Calculated properties

r2SCAN ΔSCF gives a Zn atom (neighbours O at 1.87, 1.90, 1.97 and 2.29 Å; nearest metal Ga at 2.91 Å) in amorphous oxide with a metal composition of In:Ga:Zn = 1:3:6 (no defects, quench #5) (remark: not checked against measurements; a learned potential made the glass) a ΔEB(Zn 2p) with respect to the pristine-film Zn average of 0.47 eV.
HSE06 ΔSCF on r2SCAN geometries gives a Zn atom (with a share of the trapped electrons; neighbours O at 1.91, 2.03, 2.18 and 2.34 Å; nearest metal Zn at 2.44 Å; 2.59 Å from the defect) at interstitial H (charge -1; as a hydroxyl; nearest metals Zn at 2.6 Å, In at 2.6 Å, In at 2.9 Å, In at 2.9 Å and In at 3.0 Å) in amorphous oxide with a metal composition of In:Ga:Zn = 2:1:2 (remark: not checked against measurements; a learned potential made the glass; it may ionize in a larger cell; metals trap two of the electrons, and in HSE06 such forms are almost never as stable as charge +1; without the cell's charged background, about 0.2 eV higher per unit of positive charge) a ΔEB(Zn 2p) with respect to the pristine-film Zn average of -0.84 eV.
LAK ΔSCF on r2SCAN geometries gives a Zn atom (with a share of the trapped electrons; neighbours O at 1.94, 1.97 and 2.04 Å; nearest metal In at 2.66 Å; 1.74 Å from the defect) at an O vacancy (charge 0; the missing O was bonded to 2 In, 1 Ga and 1 Zn; nearest metals Zn at 1.7 Å, In at 2.1 Å, In at 2.1 Å, Ga at 2.5 Å and In at 3.3 Å) in amorphous In-Ga-Zn oxide (In:Ga:Zn = 1:2:1) (remark: not checked against measurements; a learned potential made the glass) a ΔEB(Zn 2p) with respect to the pristine-film Zn average of -0.56 eV.
r2SCAN ΔSCF gives a Zn atom (with a share of the trapped electrons; neighbours O at 2.00, 2.02 and 2.07 Å; nearest metal In at 2.60 Å; 4.19 Å from the defect) at interstitial H (charge -1; as a hydroxyl; nearest metals Zn at 2.4 Å, In at 2.6 Å, Ga at 2.6 Å, In at 2.7 Å and In at 2.9 Å) in amorphous oxide with a metal composition of In:Ga:Zn = 3:1:1 (remark: not checked against measurements; a learned potential made the glass; metals trap two of the electrons, and in HSE06 such forms are almost never as stable as charge +1; includes a lasting rearrangement of the glass; without the cell's charged background, about 0.2 eV higher per unit of positive charge) a ΔEB(Zn 2p) with respect to the pristine-film Zn average of 0.20 eV.
LAK ΔSCF on r2SCAN geometries predicts that a Zn atom (neighbours O at 1.92, 1.94 and 1.98 Å; H at 1.79 Å; nearest metal Ga at 2.89 Å; 1.79 Å from the defect) at an O vacancy holding one H (charge -1; as H on metal; the missing O was bonded to 1 In, 1 Ga and 1 Zn; nearest metals Ga at 1.5 Å, In at 1.8 Å, Zn at 2.3 Å, In at 3.4 Å and Ga at 3.6 Å) in amorphous In-Ga-Zn oxide (In:Ga:Zn = 1:4:1) (remark: not checked against measurements; a learned potential made the glass; metals trap two of the electrons, and in HSE06 such forms are almost never as stable as charge +1; without the cell's charged background, about 0.2 eV higher per unit of positive charge) has a ΔEB(Zn 2p) with respect to the pristine-film Zn average of -0.22 eV.
LAK ΔSCF on r2SCAN geometries predicts that a Zn atom (neighbours O at 1.96, 2.00 and 2.03 Å; H at 1.64 Å; nearest metal Zn at 2.92 Å; 1.64 Å from the defect) at two interstitial H from a split H2 (charge 0; as one H on metal and a hydroxyl; the metals nearest to either H are Zn at 1.6 Å, Zn at 1.7 Å, In at 2.6 Å, Zn at 2.6 Å and In at 2.6 Å) in amorphous In-Zn oxide (In:Zn = 2:1) (remark: not checked against measurements; a learned potential made the glass) has a ΔEB(Zn 2p) with respect to the pristine-film Zn average of 0.43 eV.
HSE06 ΔSCF on r2SCAN geometries gives a Zn atom (neighbours O at 1.91, 2.02, 2.16 and 2.16 Å; H at 1.73 Å; nearest metal In at 2.98 Å; 1.73 Å from the defect) at an O vacancy with one H 3.6 Å away (charge -1; as H on metal; the missing O was bonded to 2 In, 1 Ga and 1 Zn; the metals nearest to the vacant site are Zn at 1.8 Å, In at 1.8 Å, Zn at 2.5 Å, In at 2.7 Å and In at 3.5 Å) in amorphous oxide with a metal composition of In:Ga:Zn = 4:1:1 (remark: not checked against measurements; a learned potential made the glass; it may ionize in a larger cell; metals trap two of the electrons, and in HSE06 such forms are almost never as stable as charge +1; without the cell's charged background, about 0.2 eV higher per unit of positive charge) a ΔEB(Zn 2p) with respect to the pristine-film Zn average of -0.04 eV.
HSE06 ΔSCF on r2SCAN geometries predicts that the metal atom (of those within 4 Å) whose 1s level changes most at interstitial H (charge +1) in amorphous oxide with a metal composition of In:Ga:Zn = 2:2:1 (remark: not checked against measurements; a learned potential made the glass; without the cell's charged background, about 0.2 eV higher per unit of positive charge; some sites include a lasting rearrangement of the glass) has a Zn 2p core-level binding energy shift relative to the Zn average in the defect-free film (maximum over 11 sites where the atom is Zn) of 0.72 eV.